DFT results

At the r²SCAN level, SnZnLa2 in No. 225 shows a permittivity at 633 nm (ε1) of 2.7 and a permittivity at 633 nm (ε2) of 20.
At the r²SCAN+rVV10 level, Li2AgNpCl8 in P-1 shows an energy of formation of -1.74 eV per atom.
According to r²SCAN+U, ScMn2BiO6 in No. 146 has a net moment of 0.80 μB per atom.
At the r²SCAN level, Na4TlRh3O8 in R-3m shows an electrons per atom (filled shells, Tl 6s) of 0.9, a band centre from the valence band top (filled shells, Tl 6s) of -5.90 eV, an electrons per atom (filled shells, Tl 6p) of 0.7, a band centre from the valence band top (filled shells, Tl 6p) of -4.78 eV, an electrons per atom (filled shells, Rh 4d) of 7.3 and a band centre from the valence band top (filled shells, Rh 4d) of -2.24 eV.